DFT results

[r2SCAN] BiIrSe in P2₁/c: K0 = 118 GPa
[r²SCAN+rVV10] Nb₃O₅Cl₅ in P1, NM calculation: formation energy = -2.25 eV/atom
[r2SCAN] tetragonal KN3 in I4/mcm: density = 2.06 g/cm³, energy relative to competing phases = -36 meV atom⁻¹, crystal binding energy relative to isolated atoms = 4.00 eV/atom; vs experimental value: density = 2.04 g/cm³ (293 K)
[r2SCAN] V₂ReOs₂Al in P3̄m1: V/N = 13.6 Å³/atom
[r²SCAN+U] Fe₇TiO₁₂ in R3̄m: density = 4.84 g/cm³, energy relative to competing phases = 58 meV atom⁻¹, density of states at the Fermi energy = 0.24 per eV per atom
[HSE06] CaIn₂Te₂I₂ in P3m1: calculated E_gap = 1.82 eV
[r2SCAN] barium orthotellurate in Fm3̄m: V/N = 17.2 Å³/atom
[r2SCAN] Li₉Zn₉Pb₂ in I4̄: magnetic moment per atom = 0.00 μ_B/atom
[r²SCAN+D4] antimony(V) chloride in C2/m: calculated minimum direct band gap = 2.16 eV
[HSE06] K2NiF4-type Ba₂ZrO₄: calculated minimum direct band gap = 4.81 eV, density = 6.07 g/cm³, energy relative to competing phases = -10 meV atom⁻¹
[r²SCAN+D4] seleninyl bromide in P1̄: calculated E_gap = 2.32 eV
[r2SCAN] sodium monophosphide in P2₁/c: formation energy = -0.51 eV/atom
[r2SCAN] V₂As in I4/mmm: V/N = 14.6 Å³/atom
[a learned potential (on structures that it relaxed and DFT didn't)] Ba₂NiTcO₆ in Fm3̄m, ion: Ba, by: vacancy, directions: 1: Ba vacancy migration barrier from a machine-learned potential = 3.81 eV
[PBE] Cs2BaI4 in Imma, no spin: calculated minimum direct band gap = 3.81 eV
[HSE06] calcium acetylide-II in C2/c: calculated E_gap = 3.28 eV